{"compound": "LiSn2As2", "space_group": "R-3m", "method": "r2SCAN+D4", "volume [Å³ per atom]": 23.3}